First-principles data

crystal, space group, case, theory, result
ordered Hf₀.₂₅Zr₀.₇₅Se₂, R3̄m, -, r2SCAN+rVV10 and r2SCAN, mean longitudinal polar phonon 26 meV
PdCrF₆, P1̄, -, r2SCAN+U, mean on site force constant (Pd) 438 N/m; mean on site force constant (Cr) 412 N/m; mean on site force constant (F) 136 N/m
ZnAlSbTe, R3m, -, r2SCAN and r2SCAN+rVV10, largest Pockels coefficient 3.29 pm/V; largest n3r 88.6 pm/V; largest n3r over the permittivity along the field 8.05 pm/V
Y₆IrO₁₂, R3̄, 600 K, r²SCAN, lattice thermal conductivity (a) 2.8 W/(m K); lattice thermal conductivity (b) 2.8 W/(m K); lattice thermal conductivity (c) 3.3 W/(m K)